Calculated properties

Q: What does rev-vdW-DF2 give for CH3N(CH3)CH2CHCH2 adsorbed on θ-CuAl2(101) (Al/Cu-terminated) (remark: this method missed its lab check on binding energies)?
A: The adsorption Gibbs free energy ΔG_ads(T, p) at T = 200 °C and p = 10 Pa, harmonic approximation is 0.00 eV, the adsorption Gibbs free energy ΔG_ads(T, p) at T = 300 °C and p = 10 Pa, harmonic approximation is 0.30 eV and the adsorption Gibbs free energy ΔG_ads(T, p) at T = 400 °C and p = 10 Pa, harmonic approximation is 0.60 eV.

Task: estimate the rev-vdW-DF2 result for CH3OH adsorbed on Rh(100) (remark: this method missed its lab check on binding energies).
Answer: adsorption Gibbs free energy ΔG_ads(T, p) at T = 200 °C and p = 10 Pa, harmonic approximation 0.48 eV, adsorption Gibbs free energy ΔG_ads(T, p) at T = 300 °C and p = 10 Pa, harmonic approximation 0.71 eV and adsorption Gibbs free energy ΔG_ads(T, p) at T = 400 °C and p = 10 Pa, harmonic approximation 0.93 eV

Task: estimate the rev-vdW-DF2 result for cyclo[CH2CH2CH2CH2CH2] adsorbed on Si/Ti-terminated Ti5Si3(0001) (remark: this method missed its lab check on binding energies; the program warned about an electronic state).
Answer: adsorption Gibbs free energy ΔG_ads(T, p) at T = 200 °C and p = 10 Pa, harmonic approximation 0.63 eV, adsorption Gibbs free energy ΔG_ads(T, p) at T = 300 °C and p = 10 Pa, harmonic approximation 0.89 eV and adsorption Gibbs free energy ΔG_ads(T, p) at T = 400 °C and p = 10 Pa, harmonic approximation 1.15 eV

Task: estimate the rev-vdW-DF2 result for AlH2Cl on Al/Ru-terminated RuAl(110) (remark: this method missed its lab check on binding energies).
Answer: adsorption Gibbs free energy ΔG_ads(T, p) at T = 200 °C and p = 10 Pa, harmonic approximation -2.62 eV, adsorption Gibbs free energy ΔG_ads(T, p) at T = 300 °C and p = 10 Pa, harmonic approximation -2.38 eV and adsorption Gibbs free energy ΔG_ads(T, p) at T = 400 °C and p = 10 Pa, harmonic approximation -2.14 eV

Q: What does RPBE//rev-vdW-DF2 give for the PtI2/Pt(111) adsorption system (remark: the same calculation in rev-vdW-DF2 missed its lab check on binding energies)?
A: The adsorption Gibbs free energy ΔG_ads(T, p) at T = 200 °C and p = 10 Pa, harmonic approximation is -1.35 eV, the adsorption Gibbs free energy ΔG_ads(T, p) at T = 300 °C and p = 10 Pa, harmonic approximation is -1.07 eV and the adsorption Gibbs free energy ΔG_ads(T, p) at T = 400 °C and p = 10 Pa, harmonic approximation is -0.80 eV.

Task: estimate the RPBE//rev-vdW-DF2 result for Al(N(CH3)2)I2 adsorbed on the aluminum-terminated (110) face of D0₂₃-type ZrAl3 (remark: the same calculation in rev-vdW-DF2 missed its lab check on binding energies; some starts fell apart, so it may be short-lived).
Answer: adsorption Gibbs free energy ΔG_ads(T, p) at T = 200 °C and p = 10 Pa, harmonic approximation -0.02 eV, adsorption Gibbs free energy ΔG_ads(T, p) at T = 300 °C and p = 10 Pa, harmonic approximation 0.28 eV and adsorption Gibbs free energy ΔG_ads(T, p) at T = 400 °C and p = 10 Pa, harmonic approximation 0.57 eV

Q: What does rev-vdW-DF2 give for AlCl2F(ads) on Ni2Al3(10-11) with Al termination (remark: this method missed its lab check on binding energies)?
A: The adsorption Gibbs free energy ΔG_ads(T, p) at T = 200 °C and p = 10 Pa, harmonic approximation is -1.27 eV, the adsorption Gibbs free energy ΔG_ads(T, p) at T = 300 °C and p = 10 Pa, harmonic approximation is -1.01 eV and the adsorption Gibbs free energy ΔG_ads(T, p) at T = 400 °C and p = 10 Pa, harmonic approximation is -0.76 eV.

Task: estimate the r2SCAN+rVV10//rev-vdW-DF2 result for AlClI2 on the (001) face of Al/Cu-terminated η2-CuAl in the b < c < a setting (remark: the same calculation in rev-vdW-DF2 missed its lab check on binding energies).
Answer: adsorption Gibbs free energy ΔG_ads(T, p) at T = 200 °C and p = 10 Pa, harmonic approximation -1.18 eV, adsorption Gibbs free energy ΔG_ads(T, p) at T = 300 °C and p = 10 Pa, harmonic approximation -0.91 eV and adsorption Gibbs free energy ΔG_ads(T, p) at T = 400 °C and p = 10 Pa, harmonic approximation -0.65 eV

Task: estimate the rev-vdW-DF2 result for SiFI3 adsorbed on Si-terminated ZrSi2(021) (axes c < a < b) (remark: this method missed its lab check on binding energies; some starts fell apart, so it may be short-lived).
Answer: adsorption Gibbs free energy ΔG_ads(T, p) at T = 200 °C and p = 10 Pa, harmonic approximation 0.49 eV, adsorption Gibbs free energy ΔG_ads(T, p) at T = 300 °C and p = 10 Pa, harmonic approximation 0.75 eV and adsorption Gibbs free energy ΔG_ads(T, p) at T = 400 °C and p = 10 Pa, harmonic approximation 1.01 eV

Task: estimate the r2SCAN+rVV10//rev-vdW-DF2 result for surface fragment Al(Me-amd)(C2H5)2 on the Al/Sc-terminated (111) face of Al3Sc (Me-amd: N,N'-dimethylacetamidinate) (remark: the same calculation in rev-vdW-DF2 missed its lab check on binding energies).
Answer: adsorption Gibbs free energy ΔG_ads(T, p) at T = 200 °C and p = 10 Pa, harmonic approximation 0.17 eV

Q: What does r2SCAN+rVV10//rev-vdW-DF2 give for BH2N(C(CH3)(NCH(CH3)2))(CH(CH3)2) adsorbed on Cu(111) (remark: the same calculation in rev-vdW-DF2 missed its lab check on binding energies; a lower, chelated state may have been missed)?
A: The adsorption Gibbs free energy ΔG_ads(T, p) at T = 200 °C and p = 10 Pa, harmonic approximation is -0.10 eV and the adsorption Gibbs free energy ΔG_ads(T, p) at T = 300 °C and p = 10 Pa, harmonic approximation is 0.21 eV.

Task: estimate the r2SCAN+rVV10//rev-vdW-DF2 result for a CH3 surface species on tetragonal MoSi2(110) with Mo and Si in the outermost layer (remark: the same calculation in rev-vdW-DF2 missed its lab check on binding energies).
Answer: adsorption Gibbs free energy ΔG_ads(T, p) at T = 200 °C and p = 10 Pa, harmonic approximation -0.63 eV, adsorption Gibbs free energy ΔG_ads(T, p) at T = 300 °C and p = 10 Pa, harmonic approximation -0.38 eV and adsorption Gibbs free energy ΔG_ads(T, p) at T = 400 °C and p = 10 Pa, harmonic approximation -0.13 eV